DFT results

a-InGaZnO (In:Ga:Zn = 10:1:1), In atom (bonded to 6 O; 3.14 Å from the defect) at interstitial H (charge -1; as a hydroxyl; nearest metals In at 2.4 Å, In at 2.5 Å, In at 2.6 Å, In at 2.9 Å and In at 3.1 Å) / HSE06 on r2SCAN geometries (remark: such values missed their lab check, which had only other elements; a learned potential made the glass; it may ionize in a larger cell; metals trap two of the electrons, and in HSE06 such forms are almost never as stable as charge +1) / ¹¹⁵In NQCC (C_Q): -128 MHz
a-InGaZnO (In:Ga:Zn = 5:1:6), In atom (bonded to 5 O; to 6 O without the defect; 3.35 Å from the defect) at an O vacancy (charge +2; the missing O was bonded to 2 In and 1 Ga; nearest metals In at 2.2 Å, Ga at 2.5 Å, Zn at 3.2 Å, Zn at 3.3 Å and In at 3.3 Å) / LAK on r2SCAN geometries (remark: such values missed their lab check, which had only other elements; a learned potential made the glass; includes a lasting rearrangement of the glass) / ¹¹⁵In NQCC (C_Q): -264 MHz
a-InGaZnO (In:Ga:Zn = 2:3:1), In atom (bonded to 5 O and 1 H; to 6 O without the defect; 2.19 Å from the defect) at an O vacancy holding one H (charge +1; as H on metal; the missing O was bonded to 1 In and 2 Ga; nearest metals Ga at 1.8 Å, In at 2.2 Å, Ga at 2.9 Å, Ga at 3.4 Å and Ga at 3.6 Å) / LAK on r2SCAN geometries (remark: such values missed their lab check, which had only other elements; a learned potential made the glass; includes a lasting rearrangement of the glass; the sign means little, as η is near 1) / ¹¹⁵In NQCC (C_Q): -155 MHz
amorphous In-Ga-Zn oxide (In:Ga:Zn = 2:2:1), In atom (neighbours O at 2.10, 2.12, 2.13 and 2.19 Å; H at 1.81 Å; nearest metal Zn at 3.11 Å; 1.81 Å from the defect) at interstitial H (charge -1; as H on metal; nearest metals In at 1.8 Å, Ga at 1.9 Å, Zn at 3.3 Å, In at 3.4 Å and In at 3.4 Å) / HSE06 on r2SCAN geometries (remark: such values missed their lab check, which had only other elements; a learned potential made the glass; usually not the lowest form at this charge; includes a lasting rearrangement of the glass; the sign means little, as η is near 1) / ¹¹⁵In NQCC (C_Q): -70 MHz / asymmetry parameter of the nuclear quadrupole interaction: 0.91
amorphous InGaZnO4 quenched at 3 K/ps, In atom (bonded to 6 O at 2.08 to 2.33 Å), defect-free, quenched sample 3 / HSE06 on r2SCAN geometries (remark: such values missed their lab check, which had only other elements; a learned potential made the glass) / ¹¹⁵In NQCC (C_Q): 161 MHz
a-InGaZnO (In:Ga:Zn = 3:1:2), In atom (bonded to 5 O; to 6 O without the defect; 3.65 Å from the defect) at an O vacancy holding two H (charge 0; as two H on metals; the missing O was bonded to 4 In; nearest metals In at 1.9 Å, In at 2.2 Å, In at 2.4 Å, In at 2.4 Å and Ga at 3.4 Å) / HSE06 on r2SCAN geometries (remark: such values missed their lab check, which had only other elements; a learned potential made the glass) / ¹¹⁵In NQCC (C_Q): 111 MHz
a-InGaZnO (In:Ga:Zn = 1:2:1), In atom (bonded to 6 O at 2.08 to 2.48 Å), defect-free, quenched sample 4 / LAK on r2SCAN geometries (remark: such values missed their lab check, which had only other elements; a learned potential made the glass) / ¹¹⁵In NQCC (C_Q): 215 MHz
a-InGaZnO (In:Ga:Zn = 4:2:3), In atom (bonded to 5 O; 3.95 Å from the defect) at an O vacancy (charge 0; the missing O was bonded to 1 In, 1 Ga and 1 Zn; nearest metals In at 1.4 Å, Zn at 1.9 Å, Zn at 2.7 Å, Ga at 3.1 Å and In at 3.4 Å) / HSE06 on r2SCAN geometries (remark: such values missed their lab check, which had only other elements; a learned potential made the glass) / ¹¹⁵In NQCC (C_Q): 156 MHz